hexagonal K5 Li1 Se3 (P-62m, No. 189), at p = 2 GPa by HSE06@PBE => calculated VBM–CBM gap 2.3 eV
WSe2, sheet, +3% biaxial strain in its plane by PET-OMat-S (machine-learned potential) => lowest ω_opt(Γ) (< 0 if imaginary) 163.2 cm⁻¹
pyrochlore lanthanum dititanate, under biaxial strain of +3% in the (001) plane by PET-OMAD-S (machine-learned potential) => energy difference ΔE with respect to the unstrained lattice 12.65 meV atom⁻¹, ⟨σ_∥⟩ (tension positive) 4.634 GPa
orthorhombic Au2 Ga2 Se1 Te3 (Fmm2, No. 42), cell parameters taken from In2Ga2SeTe3 by PBE (remark: doubtful) => density of electronic states g(E) within roughly 0.2 eV on either side of the Fermi level 0.099 states/eV per atom